Formula, Space group, System, Method, Remark, Result
gaseous MoCp, -, name: (cyclopentadienyl)molybdenum, B2GP-PLYP-D3(BJ)//ωB97X-D3(BJ), not checked against measurements, EA (vertical) 0.81 eV; adiabatic electron affinity 0.95 eV; vertical photodetachment energy of the anion 1.02 eV
"electron-induced fragmentation of a free Mo(CO) molecule into a singly charged molybdenum cation, neutral CO and 2 outgoing electrons", -, -, ωB97M-V//ωB97X-D3(BJ), not checked against measurements, thermochemical reaction threshold ΔE(0 K) 7.19 eV
GaF3(01-12) at its sixfold site, -, "reaction Ga* + 3 F* + Hacac(g) → Ga vacancy + GaF2(acac)(g) + HF(g) at a top Ga atom (originally bonded to 6 F), 2.01 nm² cell", rev-vdW-DF2//r2SCAN+rVV10, r2SCAN+rVV10 missed its lab check on which materials etch, overall energy of reaction per atom etched 2.71 eV
bare W(110), -, "MoCl5 adsorbed on a full inhibitor layer of thiophene (bound by thiophene → C4H4S*; 2.7 per nm²), less one molecule per cell,, 1.48 nm² cell, gas at 10 Pa", transition-state theory on rev-vdW-DF2//r2SCAN+rVV10, not checked against measurements; with estimated vibrations, "log10(θ) at adsorption-desorption equilibrium for the intact molecule, 400 °C, reactions ignored 0.0"
the reaction acac* + CH3OH* → Hacac* + CH3O* on Rh(111), -, "Hacac: acetylacetone (enol), acac: acetylacetonate", RPBE//rev-vdW-DF2, not checked against measurements, "reaction energy E_rxn, non-interacting separate adsorbates 0.11 eV"
amorphous SiO2 with 4.1 OH per nm², -, "reaction O-H* + Ru(chd)(CO)3 → O-Ru(CO)3(chd·H)* (Ru(chd)(CO)3 = tricarbonyl(1,3-cyclohexadiene)ruthenium) at a full inhibitor layer of acetic acid (bound by AcOH + OH* → C2H3O2* + H2O; 3.4 per nm²), less one molecule per cell,, 1.45 nm² cell, gas at 10 Pa", transition-state theory on r2SCAN+rVV10, not checked against measurements; an unconfirmed saddle; one patch of a glass that a learned potential made; the slab has a lower form; with estimated vibrations, log10(ν / s⁻¹) of the reaction out of the adsorbed state at 250 °C 12.5; log10 of the rate constant from the adsorbed state in s⁻¹ at 250 °C -1.0
Rh2Si, Pnma, "(111) surface, outer planes as cut: Si/Si/Rh/Rh at depths of 0.0/0.2/0.8/1.0 Å, axes: 5.5 × 3.9 × 7.4 Å", rev-vdW-DF2, not checked against measurements, specific surface energy (at mid-range chemical potentials) 2.4 J/m^2; specific surface energy (Si-poor limit) 2.5 J/m^2; specific surface energy (Si-rich limit) 2.3 J/m^2
zinc-blende Ge0.5Si0.5, "F-43m, No. 216", interstitial C atom, r2SCAN with HSE06 band edges, a lower state may be missing, "maximum stable charge state, q_max 1 e; lowest charge state that is stable -1 e"
gaseous OBr2, -, name: oxygen dibromide, binary-encounter-Bethe (BEB) theory on Hartree-Fock orbitals with an ωB97M-V threshold, not checked against measurements, Maxwellian electron-impact ionization rate coefficient at Te = 2 eV 2.2e-16 m³/s; Maxwellian electron-impact ionization rate coefficient at Te = 3 eV 1.9e-15 m³/s; Maxwellian electron-impact ionization rate coefficient at Te = 5 eV 1.3e-14 m³/s; Maxwellian electron-impact ionization rate coefficient at Te = 10 eV 6.4e-14 m³/s
*CH3N(CH3)CCH2 → *CH3N(CH3)CCH + *H on the Al/Ni-terminated NiAl(110) facet, -, -, optB88-vdW//rev-vdW-DF2, the same calculation in rev-vdW-DF2 missed its lab check, "forward barrier Ea,fwd, referenced to the adsorbed reactant 0.90 eV"
the aqueous equilibrium [TaO(OH)4(H2O)]⁻ + C2H4O2 ⇌ [Ta(C2H3O2)(OH)5]⁻ + H2O, -, "ligand, in any protonation state: acetate", DLPNO-CCSD(T)/CBS//B3LYP-D4 plus ωB97M-V/SMD solvation with no outer waters, "not checked against measurements, and ωB97M-V/SMD's mean absolute error on binding constants is 8.1 log units", decimal logarithm of the equilibrium constant K at 25 °C 0.9
amorphous MoO3 with 4.1 OH/nm² (model of the native oxide on Mo), -, "reaction Ru(C6H6)(chd) → Ru(C6H6)* + chd (Ru(C6H6)(chd) = (benzene)(1,3-cyclohexadiene)ruthenium), 1.46 nm² cell, gas at 10 Pa", transition-state theory on r2SCAN+rVV10, "this method missed its lab check on sticking probabilities; a lower path may exist; an upper limit; from a constrained structure, not a true saddle; one patch of a glass that a learned potential made; with estimated vibrations", log10(ν / s⁻¹) of the reaction out of the adsorbed state at 250 °C 12.5; log10 of the rate constant from the adsorbed state in s⁻¹ at 250 °C -6.4